First-principles data

Q: What does r²SCAN give for trigonal C₆Hf₃NbTa₂ (space group P3̄m1)?
A: The mean atomic volume is 11.8 Å³/atom.